Ti10Zn8GaGe [I4/mmm] by r2SCAN+SOC -> density of states within about 0.4 eV of the Fermi level 0.896 states/eV per atom
Ti$_{6}$AlGa$_{2}$N$_{3}$ [C2/c] by HSE12s -> density of states within about 0.4 eV of the Fermi level 0.337 states/eV per atom